Simulation summary

Compound & Space group & Theory & Magnetic moment [μB/atom] \\
\hline
rock salt PbSe & - & hybrid DFT (HSE06) & 0.0 \\
orthorhombic Rb2Au3In & Pmma, orthorhombic & DFT (r2SCAN) & 0.0 \\
triclinic Sr6Nb2O11 & P1, triclinic & r²SCAN+rVV10 & 0.0 \\
monoclinic Th3OsSe2 & C2/m, monoclinic & DFT (r2SCAN) & 0.0 \\